Calculated properties

With r2SCANh, we obtain for Cd5S2Se2Te [I-4m2] a theoretical band-gap energy of 1.50 eV.
Calculations on tetragonal NiFe7N2 [P4/mmm] with hybrid DFT (HSE06) yield a theoretical band-gap energy of 0.00 eV.
Calculations on hexagonal MoWS2Te2 [P-6m2] with PBE+D3(BJ) yield a theoretical band-gap energy of 0.00 eV.
With DFT (PBEsol), we obtain for tetragonal ZrTaCN [P4/mmm] (-0.8% uniaxial deformation along [001]) a theoretical band-gap energy of 0.00 eV.